DFT results

According to DFT-r2SCAN, NaTeF5 [Cm] has an electron Fröhlich coupling constant α of 4.80, a Fröhlich polaron binding energy for electrons of 217.0 meV, a Fröhlich polaron mass for electrons of 3.197 m₀, a Fröhlich polaron coupling constant αh of valence-band holes of 12.43, an ε∞ (polaron model input) of 2.13 and a static relative permittivity εs entering the polaron model of 4.9.